Computed values

1. Sn₃TeSe₈ (R3̄m, No. 166), two-dimensional structure, 2-layer-thick film: r2SCAN+D3(BJ) average nearest-neighbor distance ⟨dNN⟩ 2.723 Å, thickness between the outermost atoms 9.546 Å, mean layer spacing 6.327 Å
2. Sr₂Ag₆Sn, (101̄0)-cut slab, approximately 10 Å thick, indexed in the ordered unit cell, with Li on the outermost Ag sites: HSE calculated electronic band gap 0.00 eV
3. Mg₂La₂Sb₂N (I4/mmm, No. 139): PET-OMAD-S (machine-learned potential) single-crystal elastic constant C44 6.06 GPa, Poisson's ratio (Voigt–Reuss–Hill average) 0.351, isotropic aggregate VP 3.932 km/s, transverse wave speed cT in a polycrystalline solid 1.884 km/s, θD from the mean sound velocity 220.6 K
4. Mg₄GaSn₅ (P4/mmm, No. 123): PET-OMat-S (machine-learned potential) K0 45 GPa
5. Cs₂SnBr₂I₂ (I4/mmm, No. 139): PET-OMAD-S+D3(BJ) (machine-learned potential) mean atomic volume 42.0 Å^3/atom
6. Ca2ScPt4Al3 (P-4m2): r2SCAN-L density of states within about 0.4 eV of the Fermi energy 0.532 states/eV per atom
7. RbKAuP (Amm2, No. 38), neutral native K interstitial (Kᵢ), supercell size: 32 atoms, reference: pure elements: HSE (remark: doubtful: it includes the strain energy of another functional's geometry) E_form 2.44 eV
8. ordered NbMo₀.₅W₀.₅Se₄ (Pm, No. 6): HSE06+D3(BJ) (remark: doubtful: it includes the strain energy of another functional's geometry) ΔE_mix vs. R3m NbMoSe₄ and R3m NbWSe₄ -1.418 meV/atom
9. SnTeS₄ (C2/m, No. 12): r2SCAN+D3(BJ) (remark: doubtful) conduction-band effective mass 0.48 m_0
10. ordered Ga₀.₅Al₀.₅As (P3̄m1, No. 164): r²SCAN formation energy from the elements -0.14 eV atom⁻¹
11. zinc metagermanate ilmenite: WC calculated largest Eg near the Fermi energy 2.193 eV, calculated HOMO-LUMO gap 2.193 eV
12. LiSr₄B₃N₆ (Im3̄m, No. 229): TPSS calculated electronic band gap 2.21 eV
13. A15 V₃Ir: MVS density of states within about 0.4 eV of the Fermi energy 0.739 states/eV per atom
14. Ti4Ta2C5 (C2/m): PET-OMAD-S (machine-learned potential) Voigt–Reuss–Hill shear modulus 153.8 GPa, E_Hill 370.6 GPa, Poisson's ratio (Voigt–Reuss–Hill average) 0.205, isotropic aggregate VP 7.083 km/s, transverse wave speed cT in a polycrystalline solid 4.315 km/s, θD from the mean sound velocity 634.0 K
15. In3Ga2Te5 (I4/mmm), (110) surface, 6.1 Å film: PET-MAD-S 1.6 (machine-learned potential) surface energy per unit area 0.17 J m⁻²
16. Y₂ScAu (Imm2, No. 44): SCAN+rVV10 density of states within about 0.2 eV of the Fermi energy 0.830 states/eV per atom, mean magnitude of the group velocity on the Fermi surface 3.144 10⁵ m/s